GGA-PBE gives BaSrTi2O6 in R3m (remark: doubtful: the cell and its end members may not have kept one structure) an energy of mixing from BaTiO3 and SrTiO3 in the R3m structure of 9.363 meV/atom.